Simulation summary

IrNi₇Ge₂Si₆ in Pm, no. 6, (001) biaxial strain, ε = +3%
functional: DFT (PBE)
electronic density of states near the Fermi level (within about 0.4 eV): 0.309 states/eV per atom
total energy per atom referenced to zero strain: 18.13 meV/atom
mean in-plane stress σ∥ (positive = tensile): 6.993 GPa